Calculated properties

Within TASK, an O vacancy near the interface of HfO2/SiO2 on Si(110) (Si-coordinated site (CN = 2) in a-SiO2, d = 0.2 Å from interface 1, upper Si(110) face in contact with SiO2) (remark: one site in one model; shallow levels aren't counted) is found to have a Fermi-level-independent charge state within the band gap of Si of 0.00 e.